r2SCAN+U run on iron molybdenum oxide Fe₂Mo₃O₁₂ (#167), element: Li finished: mean binding energy of Li in the voids = 2.97 eV, mean voltage on filling with Li = 2.97 V, swelling on filling with Li = -7.7 %, Li atoms taken up per formula unit = 1, energy above rivals once filled with Li = 20 meV per atom
r2SCAN+U run on titanium vanadium molybdenum oxide TiV₂MoO₁₀ (#31), element: Li finished: mean binding energy of Li in the voids = 3.05 eV, mean voltage on filling with Li = 3.05 V, swelling on filling with Li = -5.6 %, Li atoms taken up per formula unit = 1, energy above rivals once filled with Li = 35 meV per atom
r2SCAN+U run on TaVO5 (Pnma), element: Li finished: mean binding energy of Li in the voids = 2.14 eV, mean voltage on filling with Li = 2.14 V, swelling on filling with Li = -1.8 %, Li atoms taken up per formula unit = 1, energy above rivals once filled with Li = 112 meV per atom
r2SCAN+U run on FeScSi₂O₇ (#5), element: Li finished: mean binding energy of Li in the voids = 2.03 eV, mean voltage on filling with Li = 2.03 V, swelling on filling with Li = 6.3 %, Li atoms taken up per formula unit = 1, energy above rivals once filled with Li = 67 meV per atom
r2SCAN+U run on GeV₂MoO₁₀ (#4), element: Li finished: mean binding energy of Li in the voids = 2.96 eV, mean voltage on filling with Li = 2.96 V, swelling on filling with Li = -2.6 %, Li atoms taken up per formula unit = 1, energy above rivals once filled with Li = 64 meV per atom
r2SCAN+U run on Fe₂Si₂O₇ (#12), element: Li finished: mean binding energy of Li in the voids = 2.36 eV, mean voltage on filling with Li = 2.36 V, swelling on filling with Li = 33.5 %, Li atoms taken up per formula unit = 2, energy above rivals once filled with Li = 63 meV per atom
r²SCAN run on potassium mercury molybdenum oxide K₄HgMo₃O₁₂ (#15), element: Li finished: mean binding energy of Li in the voids = 3.03 eV, mean voltage on filling with Li = 3.03 V, swelling on filling with Li = 6.6 %, Li atoms taken up per formula unit = 2, energy above rivals once filled with Li = 50 meV per atom